Relaxed structures from a DFT study of Cl on O's site next to Fe on Ga's site in Ga2O3 (C2/m); on the O site with 3 Ga at a mean 1.91 Å and the Ga site with 6 O at a mean 2.00 Å

They can include metastable forms, forms that only their symmetry keeps from distorting, and reference structures, such as a clean host or a free molecule. Many lattices were held, and may come from another functional. Learned potentials proposed many of the starting structures, and made any amorphous part.

A supercell with the defect (1 Cl, 1 Fe, 67 Ga and 101 O atoms, charge +1, net moment 5 μB), relaxed in HSE06:
170
Lattice="-3.3507 -4.5598 -11.2842 -1.3888 -12.1593 5.641 -10.8679 6.0797 -5.6454" pbc="T T T"
Ga -13.515 1.523 -15.267
O -13.059 -4.564 -13.49
O -13.078 -1.516 -13.493
O -13.069 1.519 -13.492
Ga -10.177 -3.057 -12.937
Ga -10.18 -0.015 -12.944
O -9.186 -4.588 -12.646
O -9.192 -1.536 -12.649
Ga -13.419 -6.075 -12.329
Ga -13.411 -3.034 -12.345
Ga -13.413 0.001 -12.334
O -5.375 -4.566 -11.668
O -11.532 -3.037 -11.655
O -11.502 -6.08 -11.649
O -11.519 -0.005 -11.649
O -7.417 -6.084 -11.043
O -13.582 -7.595 -10.925
O -13.586 -4.568 -10.927
O -7.444 -3.064 -10.917
O -13.576 -1.518 -10.928
Ga -5.515 -6.083 -10.256
Ga -5.543 -3.042 -10.251
Ga -11.677 -10.652 -10.242
Ga -11.736 -7.624 -10.242
Ga -11.736 -4.537 -10.244
Ga -11.684 -1.515 -10.243
Ga -11.691 1.514 -10.241
Ga -8.974 -6.084 -10.126
O -9.821 -7.653 -9.944
O -3.619 -6.079 -9.931
O -9.822 -4.517 -9.948
O -9.771 -1.529 -9.901
O -9.784 1.507 -9.911
Ga -8.766 -9.137 -9.619
Ga -8.767 -3.039 -9.602
Ga -8.79 -0.006 -9.624
O -12.023 -12.164 -9.076
O -12.043 -9.138 -9.083
O -5.837 -7.607 -9.092
O -12.019 -6.079 -9.094
O -5.839 -4.556 -9.099
O -12.044 -3.03 -9.078
O -5.902 -1.528 -9.081
O -12.034 -0.001 -9.081
O -12.008 3.043 -9.091
Cl -8.013 -6.08 -8.066
O -8.322 -12.199 -7.853
O -8.316 0.024 -7.856
O -8.343 -9.167 -7.83
O -8.352 -3.02 -7.814
Ga -5.446 -13.683 -7.305
Ga -5.448 -10.646 -7.304
Ga -11.586 -9.143 -7.317
Ga -5.427 -7.61 -7.296
Ga -11.583 -6.075 -7.32
Ga -5.432 -4.545 -7.306
Ga -11.574 -3.027 -7.31
Ga -5.441 -1.514 -7.31
Ga -11.575 0.006 -7.308
Ga -11.553 3.042 -7.316
O -4.458 -12.163 -7.017
O -10.579 -10.651 -7.011
O -4.453 -9.133 -7.007
O -10.591 -7.605 -7.047
O -4.465 -6.075 -7.002
O -10.569 -4.56 -7.039
O -4.449 -3.029 -7.01
O -10.583 -1.511 -7.011
O -10.575 1.52 -7.024
O -10.563 4.559 -7.034
Ga -8.673 -13.709 -6.683
Ga -8.667 -10.715 -6.689
Ga -2.534 -3.037 -6.699
Ga -8.669 -1.465 -6.696
Ga -8.669 1.531 -6.677
Fe -8.742 -7.772 -6.53
Ga -8.738 -4.407 -6.511
O -6.782 -13.693 -6.007
O -6.787 -10.649 -6.001
O -12.904 -9.123 -6.012
O -6.767 -7.625 -5.974
O -12.897 -6.076 -6.014
O -6.787 -4.528 -5.993
O -6.78 -1.515 -6.012
O -6.773 1.52 -6
O -8.836 -12.179 -5.279
O -8.84 -6.044 -5.293
O -2.703 -4.558 -5.284
O -2.689 -1.517 -5.301
O -8.833 0.01 -5.286
O -8.825 3.037 -5.273
O -8.843 -9.191 -5.208
O -8.85 -2.99 -5.225
Ga -6.945 -12.169 -4.589
Ga -6.913 -9.137 -4.56
Ga -13.064 -7.6 -4.608
Ga -6.93 -6.078 -4.58
Ga -6.916 -3.027 -4.589
Ga -6.935 0.015 -4.612
Ga -6.943 3.036 -4.584
O -5.022 -15.199 -4.283
O -5.037 -12.162 -4.272
O -5.018 -9.121 -4.257
O -11.139 -7.602 -4.3
O -5.029 -6.083 -4.267
O -11.151 -4.552 -4.287
O -5.021 -3.039 -4.269
O -11.173 -1.505 -4.264
O -5.03 -0.001 -4.275
O -11.15 1.515 -4.28
Ga -4.053 -13.679 -3.979
Ga -4.049 -10.648 -3.973
Ga -4.032 -7.599 -3.975
Ga -10.178 -6.073 -3.969
Ga -4.04 -4.565 -3.992
Ga -4.031 -1.516 -4.022
Ga -10.166 0.003 -3.98
Ga -10.17 3.036 -3.984
Ga -10.21 -9.138 -3.931
Ga -10.208 -3.02 -3.939
O -7.298 -1.509 -3.468
O -7.271 -10.651 -3.426
O -7.293 -7.598 -3.433
O -7.274 -4.549 -3.432
O -7.28 1.511 -3.428
O -3.545 -1.525 -2.265
O -3.573 -13.678 -2.215
O -3.575 -10.643 -2.207
O -9.707 -9.115 -2.186
O -3.584 -7.597 -2.201
O -9.708 -6.08 -2.208
O -3.581 -4.571 -2.219
O -9.706 -3.033 -2.19
O -3.582 1.515 -2.222
Ga -6.821 -10.639 -1.651
Ga -6.826 -7.594 -1.657
Ga -6.824 -4.549 -1.653
Ga -6.862 -1.519 -1.715
O -5.834 -12.161 -1.373
O -5.837 -9.115 -1.377
O -5.84 -6.071 -1.369
O -11.96 -4.557 -1.389
O -5.838 -3.014 -1.366
Ga -3.923 -12.161 -1.055
Ga -3.925 -9.12 -1.051
Ga -3.888 -3.044 -1.113
Ga -3.888 -0.01 -1.113
Ga -10.05 -7.594 -1.034
Ga -3.931 -6.082 -1.043
Ga -10.056 -4.566 -1.049
O -2.035 -9.12 -0.364
O -8.162 -7.597 -0.358
O -2.043 -6.074 -0.362
O -8.175 -4.565 -0.369
O -2.026 -3.038 -0.38
O -4.089 -10.64 0.356
O -4.094 -7.6 0.363
O -10.218 -6.081 0.357
O -4.091 -4.544 0.362
Ga -2.204 -10.636 1.041
Ga -2.193 -4.565 1.039
Ga -2.213 -7.595 1.052
O -6.423 -9.125 1.366
O -6.416 -6.086 1.38
Ga -5.432 -10.639 1.644
Ga -5.433 -7.61 1.658
O -2.525 -12.16 2.193
O -2.541 -9.121 2.202
O -2.561 -6.075 2.208
Ga -2.069 -12.161 3.967
